Computed values

| Crystal | Space group | Case | lab value | Theory | Remark | Result |
|---|---|---|---|---|---|---|
| InAlSeS2 | No. 9 | wavelength: 193, thickness: 2000, diameter: 80, bias: 5, gap: HSE06, bands: semilocal, electron mobility: 200 | - | a device simulation on DFT inputs | with an input set by hand | photodiode electron mobility μ_n 200.0 cm²/Vs |
| 9R-barium ruthenium trioxide | No. 166 | - | - | LDA | - | TD-DFT reflectivity R at λ = 58.4 nm 21.5 %; TD-DFT reflectivity R at λ = 30.4 nm 1.55 %; 1/α at 58.4 nm (TDDFT) 4.1 nm; 1/α at 30.4 nm (TDDFT) 20.0 nm |
| fcc zirconium | - | (100) surface plane | Zr (α (hcp), P63/mmc): mean surface energy 1.9 J/m² | r2SCAN | - | surface energy 1.51 J/m^2 |
| Ni7Ge4 | Imm2 | - | - | r2SCAN | - | formation energy -0.24 eV per atom |
| Na6OTe2 | Fm-3m | - | - | r2SCAN | - | rigidity modulus 12 GPa; modulus of elasticity 30 GPa |
| YNi5Ge3 | No. 62 | - | - | r2SCAN | - | absolute ratio of negative- to positive-Grüneisen mode contributions to thermal expansion at room temperature, calculated with r²SCAN 0.00 %; r2SCAN full-QHA average linear CTE at room temperature 12.3 ×10⁻⁶ K⁻¹; thermally induced film stress on silicon per unit temperature difference (from the r2SCAN expansion coefficient) 2.06 MPa/K |
| NaAu2Ga | Pnma | - | - | r2SCAN | - | maximum zone-center phonon frequency without the nonanalytic correction 216 cm⁻¹; lowest optic-mode frequency ω_opt,min -16 cm⁻¹ |
| Fe6Ni5Rh | No. 65 | - | - | r2SCAN | - | bulk modulus 195 GPa |
| Ba4Nb3O10 | No. 139 | (001) surface plane | - | r2SCAN | - | surface energy 0.48 J/m^2 |
| AlPSe2S2 | P222 | - | - | BSE on r²SCAN | - | S K-edge linear dichroism 0.40 Mb; redshift of the first sulfur K-edge peak from the conduction band onset by the Bethe-Salpeter equation 2.0 eV |
| triiron silicide | No. 121 | - | - | r2SCAN | - | bulk modulus 172 GPa |
| SrCa2Rh | No. 63 | - | - | r2SCAN | - | rigidity modulus 14 GPa; modulus of elasticity 36 GPa |
| ThCr2Si2C | No. 123 | - | - | r2SCAN | the magnetic order is undecided | total magnetic moment per atom 0.00 Bohr magnetons per atom |
| ErRu2IrB2 | Cmmm | - | - | r2SCAN | 4f moments left out | total magnetic moment per atom 0.00 Bohr magnetons per atom |
| Nb2As3 | C2/m | - | - | r2SCAN | - | total magnetic moment per atom 0.00 Bohr magnetons per atom |
| Pd5GeSb | P63cm | gap: HSE06, wavelength: 365, period: 100, width: 30, height: 150 | - | an index that was given by hand | with an index that was given by hand | extinction ratio of the wire grid at 365 nm 24.0 dB; wire-grid polarizer transmittance at 365 nm 65 %; refractive index n of the film at 365 nm 2.08; k_film(365 nm) 2.40 |
| ordered InAs0.5P0.5 | No. 115 | - | - | r²SCAN+rVV10 | - | bulk modulus 65 GPa |
| MgZnO2 | Pna21 | - | Mg0.5Zn0.5O (alloy): band gap 4.5 eV (film) | HSE06 | - | calculated energy band gap 3.89 eV |
| thorium(IV) silicate | No. 14 | - | - | r2SCAN | - | bulk modulus 164 GPa |
| AgCuCdSiSe4 | No. 7 | - | - | r2SCAN | - | formation energy -0.46 eV per atom |
| Ta2Te2S | No. 11 | - | - | r2SCAN | - | formation energy -0.62 eV per atom |
| defect chalcopyrite cadmium selenogallate | No. 82 | - | - | r²SCAN+rVV10 | - | total magnetic moment per atom 0.00 Bohr magnetons per atom |
| Sr2Mn2O5 | No. 55 | - | - | r²SCAN+U | - | formation energy -2.61 eV per atom |
| CaBi4O9 | No. 13 | (111) surface plane | - | r²SCAN+rVV10 | - | surface energy 0.66 J/m^2 |